Calculated properties

Within LDA, Fe₂CoGe (space group No. 123) is found to have a density of states N(E) averaged over approximately E_F ± 0.4 eV of 0.929 states/eV per atom, an electron spin polarization in an energy window around E_F of -54.90 % and a largest atomic spin magnetic moment of 2.371 Bohr magnetons.
ScPd5S (space group P4/mmm) was studied in LDA, where its theoretical electronic band gap equals 0.0 eV.